Crystal & Method & Remark & H(products) − H(reactants) at 298 K [kJ/mol] \\
\hline
bimolecular gas-phase exchange TiBr4 + GeH4 → TiHBr3 + GeH3Br & CCSD(T)//ωB97X-D3(BJ) & not checked against measurements & 108.4 \\
bimolecular gas-phase exchange AlF3 + GeH4 → AlHF2 + GeH3F & r2SCAN-D4//ωB97X-D3(BJ) & not checked against measurements & 114.9 \\